Calculated properties

## LuNiIn2 intermetallic [Cmcm], biaxial ε_∥ = -1.2%, (001) plane
DFT (r2SCAN) results
mean density of states in a window of roughly ±0.2 eV centred on E_F: 0.400 states/eV per atom
E_strain: 2.266 meV per atom
mean in-plane stress σ_∥ (positive = tensile): -1.410 GPa

## La3Au3Al4Ga2 [Cm]
DFT (PBEsol) results
mean density of states in a window of roughly ±0.4 eV centred on E_F: 0.519 states/eV per atom

## C2H2Cl4 [P21/c], at 2 GPa
r2SCAN+D3(BJ) results
computed band-gap energy: 5.3 eV

## SrWF6 [Fm-3m], started as Fm-3m
BEEF-vdW results
cell volume per atom: 22 Å³ per atom

## ordered Ta0.8Nb0.2C [I4/m]
SevenNet-l3i5 (machine-learned potential) results
lowest optical-branch frequency at the BZ center (negative for an imaginary mode): 91.24 cm^-1

## V2CAs2 [R-3m], biaxial ε_∥ = -0.75%, (0001) plane
r2SCAN+D3(BJ) results
out-of-plane strain ε_⊥ for the (0001) orientation: 0.531 %

## Na4NiO4 (sodium nickel oxide) [C2/m]
DFT (r2SCAN) results
net spin moment: 0.2 Bohr magnetons per atom

## HfNb2Si3Ge3 [C2]
SevenNet-l3i5 (machine-learned potential) results
lowest optical-branch frequency at the BZ center (negative for an imaginary mode): 105.7 cm^-1

## Al5Ga3N4As4 [R3m]
DFT (r2SCAN) results
cell volume per atom: 16 Å³ per atom

## Y4CGa2 [I4/mmm]
SevenNet-l3i5 (machine-learned potential) results
remark: doubtful: it relaxed to a cell whose proportions differ from the given one's by over 8%
G_VRH: 27.68 GPa
Young's modulus E in the Hill approximation: 73.09 GPa
single-crystal elastic constant C11: 138.1 GPa
single-crystal elastic constant C12: 27.55 GPa
single-crystal elastic constant C13: 37.38 GPa
single-crystal elastic constant C33: 128.8 GPa

## Co2Ge (cobalt germanide) [Pnma], -1.6% axial strain in the [010] direction
PET-OMat-S (machine-learned potential) results
E_strain: 2.114 meV per atom
σ (uniaxial, tension positive): -3.662 GPa

## PdS2 [Pnnm]
DFT (r2SCAN) results
theoretical density: 5.315 g/cm³
average nearest-neighbor distance: 2.161 Å
unit cell dimension a: 4.821 Å
b: 5.751 Å
lattice parameter c: 3.843 Å
average nearest-neighbor distance at the 6-coordinate Pd site: 2.517 Å
lab value: PdS2 (orthorhombic, Pbca): density 4.71 g/cm³